Simulation summary

glassy Ta0.42Al0.39Hf0.19O2.02 by DFT (r2SCAN) (remark: a learned potential made the glass) => static relative permittivity 13.5
glassy In0.18Ge0.09Te0.66S0.07 by r2SCAN+rVV10 (remark: a learned potential made the glass) => mass density ρm 5.544 g/cc, Young's modulus E 23.2 GPa, mean coordination number (MCN) 2.92, average distance between bonded atoms 2.767 Å, energy of formation -0.131 eV atom⁻¹
glassy In0.31Zn0.27Sn0.26Al0.16O1.5 by DFT (r2SCAN) (remark: a learned potential made the glass) => static relative permittivity 13.6
amorphous Hf63Mg22Si15 oxide by r2SCAN+rVV10 (remark: a learned potential made the glass) => mass density ρm 7.396 g/cc, Young's modulus E 127 GPa, avg. CN of cations 5.67, average distance between bonded atoms 2.039 Å, energy of formation -3.47 eV atom⁻¹
glassy Ge0.38As0.07Se0.55 by r2SCAN+rVV10 (remark: a learned potential made the glass) => mass density ρm 4.516 g/cc, Young's modulus E 22.6 GPa, mean coordination number (MCN) 2.81, average distance between bonded atoms 2.424 Å, energy of formation -0.149 eV atom⁻¹
glassy aluminum hafnium oxynitride (Hf/(Al+Hf) = 0.09, N/(N+O) = 0.46) by r2SCAN+rVV10 (remark: a learned potential made the glass) => mass density ρm 3.931 g/cc, Young's modulus E 195 GPa, avg. CN of cations 4.40, average distance between bonded atoms 1.884 Å, energy of formation -2.34 eV atom⁻¹
amorphous Ga10Si8Se53.3Te28.7 by a learned potential => ρ_mass 4.558 g/cc, number density 31.21 atoms/nm³, average CN 2.434
amorphous Si35Al26Mg23B16 oxynitride with 47% N by r2SCAN with HSE06's shift (remark: a learned potential made the glass) => calculated Tauc band gap 5.06 eV, refractive index at a wavelength of 633 nm 1.783
glassy Ge0.34Te0.24Se0.42 by r2SCAN with HSE06's shift (remark: a learned potential made the glass) => refractive index at a wavelength of 1550 nm 3.059
glassy Ge0.15Si0.15Sb0.14Te0.431Se0.129 by a learned potential => ρ_mass 4.839 g/cc, number density 29.94 atoms/nm³, average CN 2.863
amorphous Ge29As25Se46 by r2SCAN with HSE06's shift (remark: a learned potential made the glass) => refractive index at a wavelength of 1550 nm 2.995
glassy silicon barium aluminum oxynitride (Ba/(Si+Ba+Al) = 0.15, Al/(Si+Ba+Al) = 0.1, N/(N+O) = 0.16) by r2SCAN+rVV10 (remark: a learned potential made the glass) => mass density ρm 3.059 g/cc, Young's modulus E 84.9 GPa, avg. CN of cations 4.59, average distance between bonded atoms 1.975 Å, energy of formation -2.74 eV atom⁻¹
amorphous La50Si28Al22 oxide by DFT (r2SCAN) (remark: a learned potential made the glass) => ΔEf -3.391 eV atom⁻¹
glassy Sn0.37Al0.25In0.21W0.17O1.94 by r2SCAN+rVV10 (remark: a learned potential made the glass) => mass density ρm 6.036 g/cc, Young's modulus E 109 GPa, avg. CN of cations 5.40, average distance between bonded atoms 1.994 Å, energy of formation -2.17 eV atom⁻¹
glassy Mo0.74Ti0.21N0.05 by DFT (r2SCAN) (remark: a learned potential made the glass) => mass density ρm 8.653 g/cc, mean coordination number (MCN) 12.6, average distance between bonded atoms 2.858 Å, energy of formation 0.110 eV atom⁻¹
glassy silicon-nitrogen-hydrogen (58 at.% Si, 33 at.% N and 9 at.% H, ρ = 2.416 g/cm³) by r2SCAN+rVV10 (remark: a learned potential made the glass) => Young's modulus E 143 GPa, mean coordination number (MCN) 3.60, average distance between bonded atoms 1.997 Å, energy of formation -0.470 eV atom⁻¹, pressure P -2.7 GPa